When hexagonal Sn3Zr5B (space group P63/mcm, no. 193) (geometry optimized at the r²SCAN level) is calculated with PBEsol, the Sharvin conductance per unit area through the (0001) plane is 0.478 ×10¹⁵ S/m², the Sharvin conductance per unit area through the (10-10) plane is 0.194 ×10¹⁵ S/m², the Sharvin conductance per unit area through the (11-20) plane is 0.199 ×10¹⁵ S/m² and the Sharvin conductance per unit area through the (10-11) plane is 0.413 ×10¹⁵ S/m².